compound & case & method & remark & result \\
\hline
4H-silicon carbide & nitrogen in an interstitial position, 4H polytype, charge +2, spin 1/2, about Cs symmetry, nucleus: C with 4 Si at 1.83 to 1.90 Å, 2.71 Å from the atom with the most spin, mean of 2 alike & DFT-HSE06 & - & smallest-magnitude principal component of the carbon-13 HFC tensor 6.38 MHz; ¹³C hyperfine tensor eigenvalue with the second-largest absolute value 6.46 MHz; largest-magnitude principal value of the ¹³C hyperfine tensor 13.1 MHz; core-polarization contribution to the ¹³C isotropic hyperfine coupling constant -1.83 MHz \\
aqueous cleavage of the Si-Si bond of SiH2(OH)-SiH2BH3⁻ (a cluster model of boron-doped silicon) by F⁻ & 3 additional explicit H₂O, etchant at 1 mol L⁻¹, associative reaction path & ωB97M-V/C-PCM//B3LYP-D4 & this method missed its lab check; continuum solvation is poor at so high a charge & Gibbs energy change ΔG for forming the prereaction complex from the separated reactants at 25 °C 28.4 kJ mol⁻¹; first transition-state free energy referenced to the reactants at infinite separation (silicon–fluorine bond formation, 25 °C) 68.2 kJ mol⁻¹; Gibbs free energy of the intermediate (adduct) relative to the separated reactants at 25 °C 56.0 kJ mol⁻¹; second transition-state free energy at 25 °C for silicon–silicon bond cleavage with 2 hydrogen transfers, referenced to infinitely separated reactants 120.8 kJ mol⁻¹; free energy of the product complex with respect to the isolated reactants at 25 °C -71.7 kJ mol⁻¹ \\
Ag(100) + 9.0 Br/nm² (adsorbed on the bare surface) & 1.33 nm² surface cell & r2SCAN+rVV10 & a rebuilt layer, which a real surface needn't reach; from a provisional projection & mean ICOHP per Br–Ag bond for added Br coordinated to 4 Ag and lying more than 0.6 Å below at least one of them -0.73 eV; avg. Br-Ag ICOBI bond order (added Br bonded to 4 Ag, ≥1 of them over 0.6 Å above it) 0.12 \\
titanium interstitial in amorphous Ta$_{36}$Si$_{14}$N$_{50}$ & relaxed from the largest voids, site-averaged & DFT-r2SCAN & a learned potential made the glass & q$_{Bader}$(Ti) at the lowest-barrier saddle point 1.69 e; Bader volume of Ti at the saddle point of the lowest-barrier hop 9.8 Å^3; magnetic moment of Ti at the saddle point of the lowest-barrier hop 0.2 μB; Ti nearest-neighbor distance in the transition state of the easiest hop 1.92 angstrom \\